Simulation summary

PET-MAD-S 1.6 (machine-learned potential) predicts that HfAu4Zn (Cmmm) (remark: without LO-TO splitting) has a maximum zone-center phonon frequency (no LO-TO splitting) of 148 cm^-1. DFT (PBEsol) predicts that Rh₂NbMg (P4/mmm) has a lowest zone-centre optic mode frequency (negative when imaginary) of 114.5 cm^-1. BLYP gives CaLaPd (I4mm) an electronic DOS in a window of about ±0.2 eV centered on the Fermi energy of 1.242 states/eV per atom and a Fermi-surface average of vF of 2.640 10⁵ m/s. r2SCAN meta-GGA gives Sn₃Ni₂Cu₄Sb₃ (R32) (+2% (112̄0) biaxial strain) (remark: doubtful) a strain energy per atom of 6.547 meV/atom. DFT (PBEsol) predicts that RbCsTe (P4₂/mmc) has a static relative permittivity of 6.3. DFT (PBEsol) gives Pt₃Ru₂ (R3̄m) (+2.4% (0001) biaxial strain, out-of-plane dimension fixed) a lowest zone-centre optic mode frequency (negative when imaginary) of 51.75 cm^-1. SevenNet-l3i5+D3(BJ) (machine-learned potential) predicts that Na2AgBr3 (Immm) has an arithmetic mean of the Voigt and Reuss shear moduli of 10.70 GPa, an E_VRH of 28.59 GPa, a polycrystalline Poisson's ratio ν (Hill average) of 0.337, a vL (polycrystal) of 3.154 km/s, a polycrystalline transverse sound velocity of 1.565 km/s and a Debye characteristic temperature from elastic data of 179.0 K. DFT-LDA gives AuSrSi (P6̄m2) an electronic DOS in a window of about ±0.2 eV centered on the Fermi energy of 0.540 states/eV per atom and a Fermi-surface average of vF of 5.460 10⁵ m/s. DFT (PBEsol) predicts that AgLa₂C (R3̄m) (remark: without LO-TO splitting) has a maximum zone-center phonon frequency (no LO-TO splitting) of 332 cm^-1. optB88-vdW gives Hf₃S₄Se₂ (Cm) a directionally averaged hole effective mass (harmonic mean) of 0.317 m₀. DFT (PBEsol) predicts that La₃O₄At (P4/mmm) has a CBM effective mass of 0.29 m₀. r2SCAN meta-GGA predicts that InLaLi₂O₄ (I4̄2m) has a static relative permittivity of 14.7. HISS predicts that Al₆P₃As₂Sb (P4̄m2) has a calculated direct gap Eg,dir of 1.831 eV. DFT (PBEsol) predicts that InSb₂O₄Br (P4/mmm) has a bulk elastic modulus of 82 GPa. r2SCAN meta-GGA predicts that CoPdSi2 (Pmc21) (on the lattice of IrPdSi2) has an intrinsic resistivity at 300 K of 38.9 uOhm cm. r2SCAN+D3(BJ)-ATM gives Rb2MgI3Cl (Immm) a formation energy from the elements of -1.86 eV atom⁻¹. MACE-MPA-0 (machine-learned potential) predicts that CoZnSb (F-43m) has a bulk elastic modulus of 91 GPa. r2SCAN meta-GGA gives AlGaScN₃ (I4mm) (pressure: 7.5 GPa) (remark: without LO-TO splitting) a maximum zone-center phonon frequency (no LO-TO splitting) of 766 cm^-1. DFT (PBEsol) predicts that Hg₃MgSe₂Te₂ (Cmm2) (remark: without LO-TO splitting) has a maximum zone-center phonon frequency (no LO-TO splitting) of 281 cm^-1. r2SCAN meta-GGA gives LaOF (F-43m) a calculated electronic band gap of 5.37 eV. B1WC gives CdAg₂GeS₂Se₂ (Fmm2) an atomic volume of 23.8 Å^3/atom. DFT (PBEsol) predicts that Nb₃Ge₅As (C2) has a formation energy from the elements of -0.44 eV atom⁻¹. r2SCAN+D3(BJ) predicts that PtHfSSe₃ (P3m1) (pressure: 1.5 GPa) (remark: without LO-TO splitting) has a maximum zone-center phonon frequency (no LO-TO splitting) of 311 cm^-1. PET-OMat-S (machine-learned potential) predicts that Ga₃BP₃As (Amm2) has a lowest zone-centre optic mode frequency (negative when imaginary) of 69.88 cm^-1. HSE06 hybrid DFT predicts that HfTa2N (P4/nmm) has a formation energy from the elements of -0.87 eV atom⁻¹. DFT (PBEsol) predicts that TiCuZnSn (Pmmm) has an electronic DOS in a window of about ±0.2 eV centered on the Fermi energy of 0.423 states/eV per atom, a Fermi-surface average of vF of 4.770 10⁵ m/s, an arithmetic mean of the Voigt and Reuss shear moduli of 66.69 GPa, an E_VRH of 168.9 GPa, a polycrystalline Poisson's ratio ν (Hill average) of 0.266 and a vL (polycrystal) of 5.153 km/s. DFT (PBEsol) gives Mn₂La₂O₃Te₂ (I4/mmm) (-2.4% (100) biaxial strain, out-of-plane dimension fixed) a lowest zone-centre optic mode frequency (negative when imaginary) of 61.91 cm^-1. PET-OMat-S (machine-learned potential) predicts that Mo₃Ta₂N₅ (P6̄m2) has a formation energy from the elements of -0.70 eV atom⁻¹. r2SCAN meta-GGA gives Cd₂ZnMgTe₄ (Cm) an atomic volume of 33.1 Å^3/atom. DFT (PBEsol) gives chalcopyrite AlAgS₂ (I4̄2d) ([001] axis strained by +2%, remaining dimensions unchanged) (remark: without LO-TO splitting) a maximum zone-center phonon frequency (no LO-TO splitting) of 423 cm^-1. PET-OMat-S+D3(BJ) (machine-learned potential) predicts that YLiCl₄ (C2/m) has a lowest zone-centre optic mode frequency (negative when imaginary) of 73.88 cm^-1. OFR2 predicts that FeCoB2 (Imm2) has an atomic volume of 8.4 Å^3/atom.